Simulation summary

We ran r2SCAN on the (411) surface of Ba4CaSb3O12 (space group Im-3m) and found that its surface formation energy is 0.7 J m-2.